Calculated properties

Q: What does DFT (PBE) give for hexagonal YAgO2 in P-6m2 (P-6m2 before relaxation) (remark: doubtful)?
A: The density of states N(E) averaged over approximately E_F ± 0.2 eV is 0.111 states/eV per atom.

Task: estimate the DFT (r2SCAN) result for A15 V3Al.
Answer: density of states N(E) averaged over approximately E_F ± 0.2 eV 1.804 states/eV per atom

Task: estimate the DFT (PBE) result for α-Sn in Fd-3m ((001)-plane biaxial strain: +1%, cell clamped out of plane).
Answer: density of states N(E) averaged over approximately E_F ± 0.2 eV 0.097 states/eV per atom, strain energy per atom 1.535 meV atom⁻¹ and mean in-plane stress (negative in compression) 0.747 GPa

Q: What does rev-vdW-DF2 give for TiMo7 in C2/m (-3% uniaxial strain along [001])?
A: The density of states N(E) averaged over approximately E_F ± 0.2 eV is 0.526 states/eV per atom.